{"formula": "MnV2N3", "sg": "Cmcm", "xc": "r2SCAN meta-GGA", "ΔHf [eV atom⁻¹]": -1.03}
{"formula": "LiCoB4", "sg": "Pbam", "xc": "r2SCAN meta-GGA", "ΔHf [eV atom⁻¹]": -0.15}
{"formula": "Cs3CuO2", "sg": "P41212", "xc": "r2SCAN+U", "ΔHf [eV atom⁻¹]": -1.18}
{"formula": "CsCuTeS3", "sg": "P2_13", "xc": "r2SCAN+rVV10", "ΔHf [eV atom⁻¹]": -0.55}
{"formula": "beta-digallium triselenide", "xc": "r2SCANh", "ΔHf [eV atom⁻¹]": -0.74, "measured": "Ga2Se3 (phase not stated): formation enthalpy -406 kJ/mol (298 K, emf cell)"}
{"formula": "Nd2Zn5Ge4", "sg": "Amm2", "xc": "r2SCAN meta-GGA", "ΔHf [eV atom⁻¹]": -0.37}
{"formula": "Al2TiO5", "sg": "C2/c", "xc": "HSE06 hybrid DFT", "ΔHf [eV atom⁻¹]": -3.12, "measured": "Al2TiO5 (Cmcm): formation enthalpy -2625.5 kJ/mol (298 K)"}
{"formula": "TiMoC2", "sg": "C2/m", "xc": "r2SCAN meta-GGA", "ΔHf [eV atom⁻¹]": -0.50}
{"formula": "CaHf2O2N2", "sg": "R-3m", "xc": "rev-vdW-DF2", "ΔHf [eV atom⁻¹]": -2.51}
{"formula": "Sr4Bi3Br", "sg": "Pm-3m", "xc": "r2SCAN+rVV10", "ΔHf [eV atom⁻¹]": -1.21}
{"formula": "YRh2Si2", "sg": "I4/mmm", "xc": "r2SCAN meta-GGA", "ΔHf [eV atom⁻¹]": -1.19}
{"formula": "Ta4N5", "sg": "I4/m", "xc": "r2SCAN meta-GGA", "ΔHf [eV atom⁻¹]": -1.27}
{"formula": "SrSnO2", "sg": "C2/c", "xc": "r2SCAN meta-GGA", "ΔHf [eV atom⁻¹]": -2.17}
{"formula": "LiGeS2", "sg": "R-3m", "xc": "r2SCAN meta-GGA", "ΔHf [eV atom⁻¹]": -0.69}
{"formula": "Sc3O4", "sg": "Cmcm", "xc": "DFT (PBEsol)", "ΔHf [eV atom⁻¹]": -3.45}
{"formula": "Sc9Al3O2", "sg": "P-3m1", "xc": "r2SCAN meta-GGA", "ΔHf [eV atom⁻¹]": -1.18}